Computed values

Crystal  Symmetry  Functional  Energy of mixing from ZnO and MnO in the F-43m structure [meV/atom]  Poisson's ratio (Hill average)  Longitudinal speed of sound in a polycrystal [km/s]  Transverse speed of sound in a polycrystal [km/s]  Elastic Debye temperature [K]
MnZn<sub>3</sub>O<sub>4</sub>  No. 215  GGA-PBEsol  -20.37  0.395  5.789  2.412  354.6